AlIn3P2Sb2 (P3m1, #156); HSE; softest optical mode frequency at q = 0 (negative if unstable): 34.37 cm-1